Computed values

## aminated monoclinic HfO2(001), with 3.8 bridging NH2 and 3.8 bridging OH per nm², O atom (bonded to H and C, and to Hf of the surface; accepting an H bond from N, donating an H bond to O) of intact adsorbed MeOH, coverage 0.95 per nm²
PBEsol ΔSCF on r2SCAN+rVV10 geometries results
remark: its lab check passed, but had no case like this; the surface is metastable, as it has a lower form
E_B(O 1s) (adsorbate-free surface E_vac = 0, calibrated to one experimental line): 538.14 eV
O 1s binding energy shift relative to the substrate peak: 3.32 eV

## amorphous InGaZnO4 with a surface OH density of 6.9 nm⁻², O atom (in C4H11O3Si; bonded to C and Si; accepting an H bond from O) of the adsorbed product of the step O-Si(OEt)3* + H2O → O-Si(OH)(OEt)2* + EtOH (earlier: Si(OEt)4 binds at O-H and loses OEt as EtOH), coverage 0.86 per nm²
r2SCAN ΔSCF on r2SCAN+rVV10 geometries results
remark: its lab check passed, but had no case like this; one small patch, and a learned potential made the glass; the surface is metastable, as it has a lower form; the product may have lower forms
E_B(O 1s) (adsorbate-free surface E_vac = 0, calibrated to one experimental line): 536.75 eV
O 1s binding energy shift relative to the substrate peak: 2.21 eV
initial-state term of ΔE_B(O 1s) relative to the substrate line: 0.41 eV
final-state relaxation term in BE(O 1s) − BE(substrate O 1s): 1.80 eV

## amorphous Al2O3 with a surface OH density of 7.2 nm⁻², surface O atom (bonded to H and Al, and to Ta of the adsorbate; level with the adsorbate-free surface's top heavy atom) beside intact adsorbed Ta(NtBu)(NEt2)3, coverage 0.45 per nm²
PBEsol ΔSCF on r2SCAN+rVV10 geometries results
remark: its lab check passed, but had no case like this; one small patch, and a learned potential made the glass; the surface is metastable, as it has a lower form; at best metastable, as a reacted form is lower
E_B(O 1s) (adsorbate-free surface E_vac = 0, calibrated to one experimental line): 536.59 eV
O 1s binding energy shift relative to the substrate peak: 0.55 eV

## SiO2(101) (α-cristobalite, single SiOH: 4.9 nm⁻²), surface O atom (bonded to H and Si, and to Al of the adsorbate; donating an H bond to O; level with the adsorbate-free surface's top heavy atom) beside intact adsorbed Al(iPr)3, coverage 0.61 per nm²
HSE06 ΔSCF on r2SCAN+rVV10 geometries results
remark: its lab check passed, but had no case like this
E_B(O 1s) (adsorbate-free surface E_vac = 0, calibrated to one experimental line): 539.26 eV
O 1s binding energy shift relative to the substrate peak: 1.31 eV

## hydroxylated (0001) surface of wurtzite ZnO with 5.6 bridging OH groups per nm², surface O atom (bonded to H and 2 Zn; accepting an H bond from O; 0.2 Å above the adsorbate-free surface's top heavy atom; one of 2 alike) beside intact adsorbed SiMe2(NMe2)2, coverage 0.92 per nm²
r2SCAN ΔSCF on r2SCAN+rVV10 geometries results
remark: its lab check passed, but had no case like this; the slab has an unscreened polarization field; the slab's own field lowers the top's lines by roughly 0.2 eV against the substrate's; a bond of the surface opens
E_B(O 1s) (adsorbate-free surface E_vac = 0, calibrated to one experimental line): 534.36 eV
O 1s binding energy shift relative to the substrate peak: 1.08 eV
initial-state term of ΔE_B(O 1s) relative to the substrate line: 0.12 eV

## hydroxylated anatase TiO2(001) surface (4.7 terminal OH/nm²), surface O atom (bonded to H and 2 Ti; 1.3 Å below the adsorbate-free surface's top heavy atom) beside intact adsorbed SiHCl3, coverage 0.78 per nm²
HSE06 ΔSCF on r2SCAN+rVV10 geometries results
remark: its lab check passed, but had no case like this; the real surface's full reconstruction is left out
E_B(O 1s) (adsorbate-free surface E_vac = 0, calibrated to one experimental line): 537.09 eV
O 1s binding energy shift relative to the substrate peak: 1.33 eV